Calculated properties

Q: What does r2SCAN+D4 give for Bi2Hg5 (#166)?
A: The highest plasma frequency of any direction is 6.54 eV, the resistivity times mean free path is 13.5 10⁻¹⁶ Ω m², the resistivity times mean free path, along the best axis is 12.3 10⁻¹⁶ Ω m² and the resistivity times mean free path, along the worst axis is 16.9 10⁻¹⁶ Ω m².

Q: What does r2SCAN+rVV10 give for Au2Ag3 (#139)?
A: The highest plasma frequency of any direction is 8.66 eV.